Calculated properties

hexagonal BaFeO3
functional: HSE06
maximum magnitude of the atomic-sphere moment μ(Fe): 3.85 μ_B

monoclinic NaTi5Se8 (C2/m)
functional: r²SCAN
single-crystal elastic constant C44: 25.8 GPa
single-crystal elastic constant C55: 32.1 GPa
single-crystal elastic constant C66: 32.9 GPa
single-crystal elastic constant C15: 3.7 GPa
single-crystal elastic constant C25: -0.3 GPa
single-crystal elastic constant C35: 5.5 GPa

rhombohedral SrMg3 (R-3m)
functional: r²SCAN
imaginary dielectric function ε2 (interband only) at 0.5 eV: 78
imaginary dielectric function ε2 (interband only) at 0.75 eV: 57
imaginary dielectric function ε2 (interband only) at 1 eV: 37
imaginary dielectric function ε2 (interband only) at 1.25 eV: 19
imaginary dielectric function ε2 (interband only) at 1.5 eV: 11
imaginary dielectric function ε2 (interband only) at 2 eV: 10

hexagonal EuAg2Al3 (P6/mmm)
functional: r²SCAN
ρλ along the worst axis: 19.5 ×10⁻¹⁶ Ω m²